## BeCd3Se2Te2 (space group P3m1, no. 156)
SevenNet-0 (machine-learned potential) results
remark: doubtful: the cell is unstable against strain in DFT
G_VRH: 8.42 GPa
isotropic Young's modulus in the Voigt–Reuss–Hill (VRH) scheme: 23.56 GPa
elastic constant C11: 43.77 GPa
elastic constant C12: 34.46 GPa
elastic constant C13: 30.65 GPa
elastic constant C33: 85.72 GPa

## Li-Ag-Al compound Li2AgAl (space group Fm-3m, no. 225)
DFT (PBE) results
calculated electronic band gap: 0.00 eV

## cesium tantalum niobium oxide (Cs2TaNbO6) (space group P4/mmm, no. 123)
DFT (PBEsol) results
remark: without LO-TO splitting
ω_max(Γ): 667 cm-1

## Li4MoO4 (space group I4/m)
DFT (PBE) results
magnetic moment: 0.07 Bohr magnetons per atom

## 4H-Ge (space group P6_3/mmc, no. 194), -4.5% biaxial strain in the (0001) plane, other dimensions held
rSCAN results
calculated direct gap E_g,dir: 0.675 eV

## lautite (CuAsS) (space group Pnma)
DFT (r2SCAN) results
DOS near E_F (about ±0.4 eV): 0.079 states/eV per atom

## indium aluminum antimonide (InAlSb2) (space group P-4m2, no. 115), -0.75% biaxial strain in the (001) plane
TPSS results
strain energy: 0.920 meV atom⁻¹
⟨σ_∥⟩ (tension positive): -0.522 GPa

## hafnium oxide (Hf8O13) (space group R-3, no. 148), +1.6% biaxial strain in the (10-10) plane, other dimensions held
DFT (PBE) results
remark: doubtful
hole effective mass (harmonic mean over directions): 0.850 m_0
strain energy: 7.077 meV atom⁻¹